bare W(110), surface W atom (bonded to H and 10 W, and to S of the adsorbate; 0.1 Å above the adsorbate-free surface's top heavy atom) beside reacted HexSH (split into C6H13S (on W) and H (on W)), coverage 0.88 per nm² | r²SCAN on r²SCAN+rVV10 geometries (remark: other products may be lower) | Bader effective charge of tungsten in the ground state 0.31 e | atoms-in-molecules (AIM) charge on W with the core vacancy present and its charge counted -0.26 e
W adatom on a free-standing 1H-WSe2 monolayer with a nearest-neighbour Se divacancy in the top layer, adsorption geometry, approach from the underside | r²SCAN+rVV10 | W Bader charge 0.99 e | m_Hirshfeld(W) 0.36 Bohr magnetons | total spin magnetic moment 2 Bohr magnetons | nearest-neighbour W-W distance 2.28 Å | shortest W–Se distance d_min 2.39 Å
cubic Al3Sc (space group Pm-3m), W replacing Al (W_Al) | r²SCAN | net Bader charge of tungsten -2.11 e | μ(W) 0.0 Bohr magnetons | relaxation volume 2.4 Å3 | closest W-Al contact 2.79 Å | closest W-Sc contact 2.92 Å
cubic RhAl (space group Pm-3m), tungsten on a rhodium site at an antiphase domain boundary lying on (110), 1/2[1-11] translation, with the structure then moved off ideal parallel to the fault plane | r²SCAN | Q_Bader(W), site nearest the fault plane -1.32 e | nearest-neighbor distance of W on the site nearest the fault plane 2.61 Å | Bader charge on W in the bulk-like region far from the fault -2.64 e | nearest-neighbor distance of W far from the fault 2.582 Å | defect relaxation volume away from the fault, in the bulk-like region 3.8 Å3
tungsten interstitial in amorphous Ru50Ta50, optimized from starting points in the largest free-volume pockets, avg. over sites | r²SCAN (remark: a learned potential made the glass) | Bader partial charge of tungsten at rest, not at the saddle point -0.04 e | Bader atomic volume of W in the relaxed resting position 16.5 Å3 | local moment on the W atom at its resting site 0.0 Bohr magnetons | distance from W to its nearest neighbor at rest 2.46 Å
tetragonal TiAlN2 (space group I41/amd), W interstitial migration, ordered phase of the alloy | r²SCAN | Bader charge of W in the lowest-energy configuration 1.51 e | magnetic moment of W in the lowest-energy state 0.01 Bohr magnetons | defect-induced volume change upon relaxation, lowest-energy state 24.0 Å3 | d_min(W-N) in the lowest-energy configuration 2.11 Å
bare α-Al2O3(0001), W atom (bonded to 6 C) of intact adsorbed W(CO)6, coverage 0.73 per nm² | r²SCAN on r²SCAN+rVV10 geometries (remark: less sure, as electrons probably drifted into a level that the hole pulls down) | atoms-in-molecules (AIM) charge on W with the core vacancy present and its charge counted 1.33 e | screening electrons gained by the adsorbate with the core hole (Bader count, which overstates charge transfer) 0.16
Rh (space group Fm-3m), W on Rh's site | r²SCAN | net Bader charge of tungsten 1.19 e | μ(W) 0.0 Bohr magnetons | relaxation volume 1.9 Å3 | closest W-Rh contact 2.67 Å
tungsten interstitial in amorphous Hf41Si11N48, optimized from starting points in the largest free-volume pockets, avg. over sites | r²SCAN (remark: a learned potential made the glass) | Bader partial charge of tungsten at rest, not at the saddle point 0.50 e | Bader atomic volume of W in the relaxed resting position 18.2 Å3 | local moment on the W atom at its resting site 0.0 Bohr magnetons | distance from W to its nearest neighbor at rest 2.10 Å
tetragonal Mo2N (space group I41/amd), W diffusion by exchange with a vacancy, Mo-site substitutional–vacancy pair, vacancy also on the Mo site | r²SCAN | Bader charge of W in the lowest-energy configuration 0.90 e | magnetic moment of W in the lowest-energy state 0.0 Bohr magnetons | defect-induced volume change upon relaxation, lowest-energy state -1.6 Å3 | d_min(W-N) in the lowest-energy configuration 2.05 Å
2H-WS2, N-Cl pair (N_S–Cl_S), 2H polytype, at the measured lattice, charge 0, atom: W with 1 N at 2.01 Å, 4 S at 2.39 to 2.40 Å and 1 Cl at 2.52 Å, 2.0 Å from the defect | r²SCAN | ground-state partial charge on tungsten from Bader analysis 1.54 e | defect-induced change in the Bader charge on tungsten 0.16 e
amorphous InGaZnO4 with 6.9 OH per nm², W atom (in F4HOW; bonded to 4 F and O, and to 2 O of the surface) of the adsorbed product of the step O-WF5* + H2O → O-WF4(OH)* + HF (earlier: WF6 binds at O-H and loses F as HF), coverage 0.86 per nm² | r²SCAN on r²SCAN+rVV10 geometries (remark: one small patch, and a learned potential made the glass; the surface is metastable, as it has a lower form; the product may have lower forms; less sure, as electrons probably drifted into a level that the hole pulls down) | atoms-in-molecules (AIM) charge on W with the core vacancy present and its charge counted 3.09 e | screening electrons gained by the adsorbate with the core hole (Bader count, which overstates charge transfer) 0.62